Calculated properties

formula & symmetry & case & theory & remark & result \\
\hline
pristine (110) facet of InP & - & recoil ejection of In from the surface, θ = 25° from the outward normal, φ random over open azimuths, In with 3 In-P surface bonds sitting 0.64 Å beneath the highest atom, E$_R$ = 6.631 eV, 1.47 nm² cell, T = 0 K, one trajectory & r²SCAN molecular dynamics & - & In rise (t = 18.98 fs) 0.56 Å; In rise (t = 37.04 fs) 1.05 Å; In rise (t = 57.46 fs) 1.54 Å; In rise (t = 79.76 fs) 2.02 Å; In rise (t = 103.83 fs) 2.51 Å; In rise (t = 133.05 fs) 3.04 Å \\
interstitial P in amorphous Ta$_4$N$_5$ & - & relaxed from the largest voids, site-averaged & RPBE on r²SCAN geometries & not checked against measurements; a learned potential made the glass; an estimate, as the glass settled further at some sites & E$_{sol}$ vs. bulk P 0.12 eV \\
the reaction WO2F2* → WO2F* + F* on Si-terminated tetragonal WSi2(112) precovered with 4.8 O per nm² & - & 1.24 nm² cell & harmonic transition-state theory on r²SCAN+rVV10//rev-vdW-DF2 & the same calculation in rev-vdW-DF2 missed its lab check on clean surfaces' barriers; the barrier may be too high, as the path starts above the reactants' lowest state; the saddle has no imaginary mode on a rigid slab; the surface itself rearranges; any barrier to entering the layer is left out & log10 of the reactive sticking coefficient at 300 °C, neglecting site blocking by the layer 0.0 \\
monoclinic ZrO2 & P21/c & Ca on Zr's site next to Cl on O's site, charge 0, spin 1/2, on the O site with 3 Zr at a mean 2.09 Å, about C1 symmetry, nucleus: O with 3 Zr at 2.06 to 2.18 Å, 2.44 Å from the atom with the most spin & DD-PBE0 on HSE06 geometries & this charge is never the stable one; the sign means little, as η is near 1 & ¹⁷O C$_Q$ -1.49 MHz \\
monoclinic Ga$_2$O$_3$ & - & Gd$_{Ga}$ defect, oct. Ga site, uncharged, direction-averaged & HSE06 (partly with r²SCAN force constants) + T-matrix and Boltzmann transport & the same calculation in r2SCAN missed its lab check & lattice thermal conductivity (LTC) with 1 × 10^17 defects/cm^3 at T = 300 K 16.2 W/m·K; lattice thermal conductivity at 300 K for a defect concentration of 1 × 10¹⁸ cm⁻³ 16.1 W/m·K; k$_L$ (300 K, defect conc. 1e19 cm⁻³) 15.4 W/m·K; lattice contribution to the thermal conductivity at 300 K with 1 × 10²⁰ defects per cm³ 12.3 W/m·K; κ$_{lat}$(300 K) at a defect concentration of 1×10²¹ cm⁻³ 6.81 W/m·K \\
α-cristobalite SiO2(101) with 4.9 single silanols per nm² & - & band of the bend of OH bonded to Hf (2 modes per cell) at the reacting site before the step Hf-O-H* + Ti(OMe)4 → Hf-O-Ti(OMe)3* + MeOH (earlier: HfCl4 binds at O-H and loses Cl as HCl, then H2O replaces the grafted group's Cl with OH, releasing HCl (three times)), 1.6 nm² cell & rev-vdW-DF2 & not checked against measurements; less sure, as it couples to atoms that were held & IR intensity per cell with the field normal to the surface 4.1 km/mol \\
reaction of Zr(N(CH$_3$)$_2$)4 with BH$_3$ in the gas phase to give ZrH(N(CH$_3$)$_2$)3 and BH$_2$N(CH$_3$)$_2$ & - & - & PW6B95-D3(BJ)//ωB97X-D3(BJ) & not checked against measurements; a lower saddle may exist & H(TS) − ΣH(isolated starting reactants) at 298 K for step 2 of 2 on the singlet path -93.9 kJ mol⁻¹ \\
a 5-atom Mn cluster on Ru(0001), with a full layer of H in fcc hollows & - & unreacted with the surface & DFT (PBEsol) & the same calculation in r2SCAN+rVV10 missed its lab check; a larger cell may hold a lower, longer shape; rests on an intact structure that is metastable against reacting with the surface & energy difference between heaped or upright and flat-lying structures (former minus latter) 0.43 eV \\
Re at the coincidence interface of Mo(110) with Ti(0001) & - & one solute atom per 1.05 nm², matched at 15:14 surface cells, rotated by 0.4°, Ti strained by 1.4% and -0.6% & r2SCAN meta-GGA & this method missed its lab check; an idealized interface, with no sites tried inside the Ti; the partner has distorted; a lower, rearranged form isn't counted; may depend strongly on the coverage; the host has moments that may be an artifact & free-surface minus interface segregation energy per solute atom (Rice-Wang, negative = embrittling), with the solute on the Mo fracture surface 1.51 eV; segregation-induced change in ideal work of fracture per unit area, solute ending up on the Mo fracture surface 0.23 J/m2 \\
amorphous mixed oxide of indium, gallium and zinc in the atomic proportions 3:2:1 & - & mean spectrum of 8 random O atoms, quenched structure 1, no defects, broadening of 1 eV, energy axis shifted so the ZnO peak matches experiment & r²SCAN with half a core hole & such values missed their lab check; a learned potential made the glass & O K-edge absorption onset at a cross section of 0.25 Mb 531.40 eV; center of mass of the O K-edge XAS spectrum between 528 and 548 eV 538.73 eV; O K-edge XANES peak energy (peak 1 of 2) 533.6 eV; photon energy of O K-edge absorption peak 2 of 2 537.3 eV \\
initially bare Al(110), then modified (added F: 6.7 per nm²) & - & recoil ejection of AlF from the surface, kick along the outward normal to the group AlF as a whole, which has 4 Al-F bonds to the surface and whose Al lies 1.64 Å below the highest atom, 0.90 nm² cell at 0 K & PBEsol on r²SCAN geometries & the same calculation in r2SCAN missed its lab check on differences between elements' cohesive energies & unrelaxed removal energy of neutral AlF (all atoms fixed) 6.22 eV \\
atomic H on Al–Co-terminated CoAl(110) in the presence of 3.3 adsorbed PF$_3$ per nm² & - & periodic surface cell of 0.91 square nanometres & RPBE//rev-vdW-DF2 & the same calculation in rev-vdW-DF2 missed its lab check on clean surfaces & formation energy E$_f$ with respect to gaseous H$_2$ -0.60 eV; adsorption energy penalty vs. the clean surface (positive = weaker binding) 0.00 eV \\